Computed values

When Ge substituting for Pb in Li6PtPb2 [P-62m] (1 in 6) is calculated with GGA-PBE (remark: doubtful: it includes the strain energy of another functional's geometry), the substitution energy is -0.22 eV. We ran HSE06@PBE on the (11-20) face of ordered Ga0.5Al0.5N [R3m] (d_slab = 9.5 Å) and found that its calculated band gap is 3.19 eV.